ordered Zr2In0.5Al0.5 in P-6m2 by MACE-MPA-0 (machine-learned potential) → atomic volume 21.4 Å^3/atom
MgHfN2 in R-3m, on the lattice of MgTiN2 by HSE → calculated smallest direct gap 2.983 eV
MgCd4ZnO6 in Pm by r²SCAN → atomic volume 18.0 Å^3/atom
Sc4BiSb3Te4 in I4mm, on the lattice of Sc4BiSb3Se4 by r2SCAN+SOC → electronic DOS in a window of about ±0.4 eV centered on the Fermi energy 0.394 states/eV per atom
ordered Ba0.5Sr0.5SO3 in R-3 by HISS → atomic volume 16.9 Å^3/atom
Al4N3P in Pm, +3% biaxial strain in the (001) plane by TPSS → atomic volume 13.1 Å^3/atom
HfRuNiAl in F-43m by SCAN → atomic volume 14.2 Å^3/atom
ordered Sc0.5In0.5N in P4mm by GGA-PBEsol → compression modulus 194 GPa
MgSnAsP in I212121 by GGA-PBEsol → atomic volume 26.1 Å^3/atom
HfVSn in I4/mmm by GGA-PBEsol (remark: without LO-TO splitting) → highest Γ-point phonon frequency 276 1/cm
B8 BaO by MACE-MPA-0 (machine-learned potential) → atomic volume 21.6 Å^3/atom
ordered In0.25Al0.25Ga0.5As in I-4 by LDA → atomic volume 23.5 Å^3/atom
VRu2Si in Fm-3m, at 7.5 GPa by PET-OMat-S (machine-learned potential) (remark: not the ground state; without LO-TO splitting) → highest Γ-point phonon frequency 298 1/cm
Pt2Cu2AsPS4 in Cm by LDA → electronic DOS in a window of about ±0.2 eV centered on the Fermi energy 0.071 states/eV per atom
WMn2Pt in P4/mmm, +0.8% uniaxial strain along [110] by LDA → electronic DOS in a window of about ±0.2 eV centered on the Fermi energy 0.955 states/eV per atom, average band velocity magnitude at EF 3.358 10⁵ m/s, spin polarisation of the electronic states near the Fermi level -12.50 %, maximum local spin moment 0.810 μB, E(ε) − E(0) 0.973 meV per atom, applied uniaxial stress (σ > 0 for tension) 3.308 GPa
TlGaO2Cl2 in C2/c by G0W0+BSE → 589 nm refractive index with excitonic contributions included 2.214
ordered LiMg0.5Hg0.5F3 in R3, +3% uniaxial strain along [0001] by GGA-PBEsol → ε(0) 9.8
Fr2SeS2 in Cmc2_1 by rMS-RPBEl → atomic volume 43.5 Å^3/atom
Hf2ZrPt3Zn3 in Amm2 by PET-OMat-S (machine-learned potential) → polycrystalline transverse sound velocity 2.045 km s⁻¹, Debye characteristic temperature from elastic data 263.5 K
La2PdIrIn4 in Amm2 by HSE → lowest ω_opt(Γ) (< 0 if imaginary) 69.89 1/cm
PbCd3Se3Te in Pmm2, -3% biaxial strain in the (010) plane by HSE → calculated band gap 1.88 eV
BaSbBiO6 in P312 by r2SCAN+D3(BJ)-ATM → atomic volume 16.5 Å^3/atom
TiTaMnNi in F-43m, on the lattice of TiTaMnIr by TPSS → electronic DOS in a window of about ±0.2 eV centered on the Fermi energy 1.177 states/eV per atom, average band velocity magnitude at EF 2.669 10⁵ m/s, maximum local spin moment 0.000 μB
W2Si in I4/mcm by r²SCAN (remark: without LO-TO splitting) → highest Γ-point phonon frequency 498 1/cm
FeGaO3 in P6_3/mmc by GGA-PBEsol (remark: not the ground state; without LO-TO splitting) → highest Γ-point phonon frequency 661 1/cm
TeSe3O in P1, +1% biaxial strain in the (010) plane by GGA-PBEsol → E(ε) − E(0) 0.393 meV per atom, average of the two in-plane principal stresses (tension taken as positive) 0.262 GPa
Rb2VCl3F in Immm, +0.8% uniaxial strain along [001] by PBEsol+U (remark: not the ground state) → maximum local spin moment 2.705 μB
Ga2AlNAs2 in Cm by GGA-PBEsol → Debye characteristic temperature from elastic data 398.8 K
ordered Cs0.5Rb0.5K2TeH in I4/mmm by M08-SO → calculated smallest direct gap 4.733 eV
Rb2AuCl in R-3m by SevenNet-0+D3(BJ) (machine-learned potential) (remark: doubtful: it relaxed to a cell whose proportions differ from the given one's by over 8%) → Voigt–Reuss–Hill shear modulus 9.97 GPa, VRH Young's modulus 25.23 GPa, C11 25.45 GPa, C12 8.76 GPa, C13 16.49 GPa, C33 34.65 GPa
Mg2CuGaS4 in I-42m by GGA-PBEsol → C13 59.94 GPa, C33 95.60 GPa, C44 30.46 GPa, Voigt-Reuss-Hill Poisson ratio ν_VRH 0.347, longitudinal sound speed in the polycrystalline material 5.689 km s⁻¹, polycrystalline transverse sound velocity 2.755 km s⁻¹
Ba2NbSnO6 in P4/mmm by GGA-PBEsol → ΔHf -2.61 eV/atom